Calculated properties

wurtzite BeSe in P6_3mc; r2SCAN+rVV10; shear modulus: 56 GPa; tensile modulus: 137 GPa
calcium ferrite (CaFe2O4); r2SCAN+U; mean surface energy of the equilibrium morphology: 1.28 J m-2; proportion of the equilibrium particle surface occupied by the dominant facet type: 35 %; equilibrium morphology flatness: 1.17; elongation of the crystal's equilibrium form: 1.02; sphericity of the equilibrium crystal shape: 0.94; energy of formation for a particle 5 nanometres in size: -2.083 eV/atom
(301) ScNi4As2 surface in P4_2/mnm, without spin polarization; r2SCAN meta-GGA; surface energy σ: 1.63 J m-2
Be5Se3F10 in R-3; HSE06 hybrid DFT; net magnetization: 0.00 μ_B/atom
YRhWO6 in Pna2_1; r2SCAN meta-GGA; shear modulus: 86 GPa; tensile modulus: 224 GPa
Sc4Pd3Si in Im-3m; r2SCAN meta-GGA; bulk elastic modulus: 115 GPa
Ti3Ru3PtAu in P2/m; r2SCAN meta-GGA; shear modulus: 80 GPa; tensile modulus: 215 GPa
Cu2Zn7Se8 in Imm2; HSE06 hybrid DFT; computed min. direct gap: 1.50 eV